Calculated properties

Formula; Symmetry; Theory; Result
Y2MnSe4; Fd-3m; r2SCAN + SOC; "magnetic anisotropy constant K 0.026 MJ/m³; MAE 0.031 meV per magnetic atom"
C12H17FN2O3; P-1; r2SCAN+rVV10; "first-neighbor distance r(H–N) 1.03 Å; first-neighbor distance r(C–H) 1.08 Å; first-neighbor distance r(C–O) 1.21 Å; first-neighbor distance r(C–F) 1.33 Å; first-neighbor distance r(C–N) 1.37 Å"
ZrRu5Al4; P4/mmm; r2SCAN; "mean Bader effective charge Q_B of Zr 1.52 e; mean Bader effective charge Q_B of Ru -1.88 e; mean Bader effective charge Q_B of Al 1.97 e"
Ag2Au2Zn5; C2/m; r2SCAN; "4d-projected electron count per Ag site in the occupied bands 9.9; occupied Ag 4d band center relative to the Fermi level -5.03 eV; 5d-projected electron count per Au site in the occupied bands 9.8; occupied Au 5d band center relative to the Fermi level -4.93 eV; 3d-projected electron count per Zn site in the occupied bands 10; occupied Zn 3d band center relative to the Fermi level -7.79 eV"